Simulation summary

Crystal	Case	Method	Remark	Infrared intensity I_⊥ (per cell, field perpendicular to the surface plane) [km/mol]
bare low-quartz SiO2(0001) closed by Si-O-Si bridges	band of the symmetric N-C stretch of CH3 bonded to N (mixed with the rock of CH3 bonded to N; Si-N stretch of N bonded to two C and Si; one mode per cell) at the reacting site after the step SiMe3(NMe2) → SiMe3* + NMe2*, 1.4 nm² cell	PBEsol	not checked against measurements; the product may have lower forms	32